Calculated properties

vacuum-separated HfO2 (011) slab containing 12 cation planes and constructed from the non-centrosymmetric orthorhombic structure (space group Pca2_1), polar c axis, 37 Å² surface cell with 3 H2O adsorbed per face and 1 H⁺ moved from the P+ face to the P− face by r²SCAN+rVV10 (remark: not checked against measurements) -> mean Bader charge of the cations in cation layer 7 from the face the polarization points toward 2.66 e, mean Bader charge of the cations in cation layer 8 from the face the polarization points toward 2.66 e, mean Bader charge of the cations in cation layer 9 from the face the polarization points toward 2.66 e, mean Bader charge of the cations in cation layer 10 from the face the polarization points toward 2.66 e, mean Bader charge of the cations in cation layer 11 from the face the polarization points toward 2.66 e, mean Bader charge of the cations in cation layer 12 from the face the polarization points toward 2.65 e
vacuum-separated ZrO2 (011) slab containing 12 cation planes and constructed from the non-centrosymmetric orthorhombic structure (space group Pca2_1), polar c axis, F⁻ adsorption on the positive face and F-for-O substitution on the negative face, 1 of each per 38 Å² surface cell by r²SCAN+rVV10 (remark: not checked against measurements) -> mean Bader charge of the cations in cation layer 7 from the face the polarization points toward 2.68 e, mean Bader charge of the cations in cation layer 8 from the face the polarization points toward 2.68 e, mean Bader charge of the cations in cation layer 9 from the face the polarization points toward 2.68 e, mean Bader charge of the cations in cation layer 10 from the face the polarization points toward 2.68 e, mean Bader charge of the cations in cation layer 11 from the face the polarization points toward 2.70 e, mean Bader charge of the cations in cation layer 12 from the face the polarization points toward 2.63 e
vacuum-separated Hf0.5Zr0.5O2 (100) slab containing 12 cation planes and constructed from the non-centrosymmetric orthorhombic structure (space group Pca2_1), bare faces, alternately stacked Hf and Zr planes, polar direction parallel to c by r²SCAN+rVV10 (remark: not checked against measurements) -> mean Bader charge of the cations in cation layer 7 from the face the polarization points toward 2.67 e, mean Bader charge of the cations in cation layer 8 from the face the polarization points toward 2.67 e, mean Bader charge of the cations in cation layer 9 from the face the polarization points toward 2.67 e, mean Bader charge of the cations in cation layer 10 from the face the polarization points toward 2.67 e, mean Bader charge of the cations in cation layer 11 from the face the polarization points toward 2.66 e, mean Bader charge of the cations in cation layer 12 from the face the polarization points toward 2.59 e